First-principles data

Calculations on Sc₅ZrN₄ (001) [C2/m, no. 12] with r2SCAN+rVV10 yield a surface energy γ of 2.03 J/m2. Calculations on Fe₁₁O₁₂ (201̄) [P1̄, no. 2] with r2SCAN+U+rVV10 yield a surface energy γ of 1.07 J/m2. With r²SCAN, we obtain for barium hypomanganate (0001) [R3̄m, no. 166] a surface energy γ of 0.50 J/m2. With r2SCAN+rVV10, we obtain for the (011) surface of Ag3SnTe3 [P21/c] (remark: perhaps lowered by a distortion) a surface energy γ of 0.20 J/m2. Calculations on CoCd₃In₈Sn₄As₁₆ (116) [I4̄m2, no. 119] with r2SCAN+rVV10 yield a surface energy γ of 0.78 J/m2. Calculations on the (10-12) surface of Y3InN2 [P63/mmc] with r2SCAN+rVV10 yield a surface energy γ of 1.43 J/m2. With r2SCAN+rVV10, we obtain for Zr₃O (101̄0) [R3̄c, no. 167] a surface energy γ of 2.16 J/m2. With r2SCAN+rVV10, we obtain for In₄PbBi₃ (114) [I4/mcm, no. 140] a surface energy γ of 0.49 J/m2. With r²SCAN, we obtain for DyRhO₃ (111) [Pnma, no. 62] (remark: may be polar) a surface energy γ of 2.01 J/m2. With r2SCAN+rVV10, we obtain for the (101) surface of YPt2Ge [Pnma] a surface energy γ of 1.57 J/m2. With r²SCAN, we obtain for Ta₄Nb₇AsO₂₈F₄ (021) [Cmm2, no. 35] a surface energy γ of 0.60 J/m2. Calculations on Nb₅Ga₃ (001) [I4/mcm, no. 140] with r²SCAN yield a surface energy γ of 2.23 J/m2. Calculations on SrAgSn₃ (213) [I4mm, no. 107] with r2SCAN+rVV10 yield a surface energy γ of 0.65 J/m2. With r²SCAN, we obtain for pyrochlore cadmium niobate (110) a surface energy γ of 1.42 J/m2. With r2SCAN+rVV10, we obtain for NbSeOF₇ (021) [Pnma, no. 62] (remark: perhaps lowered by a distortion) a surface energy γ of 0.19 J/m2. With r²SCAN, we obtain for BaPtZn (101) [Pnma, no. 62] a surface energy γ of 0.57 J/m2.